Calculated properties

formula, system, theory, remark, result
gaseous Rh(SiH3)(CO)4, name: tetracarbonyl(silyl)rhodium, binary-encounter-Bethe (BEB) theory on G0W0 levels//ωB97X-D3(BJ), not checked against measurements, peak total electron-impact ionization cross section 21.8 Å²; electron energy at the peak of the ionization cross section 84 eV
InAlP2 (P-4m2) with Be on 12.5% of the In sites (1.4×10²¹ cm⁻³), "ordered alloy, periodic array of neutral dopants, at the undoped r2SCAN lattice, no spin-orbit coupling", HSE06 on r2SCAN geometries, this method missed its lab check, computed change in the band gap (undoped host with as many holes in jellium) 0.011 eV; optical effective mass (undoped host with as many holes in jellium) 0.664 m_e; unscreened plasma energy (undoped host with as many holes in jellium) 1.68 eV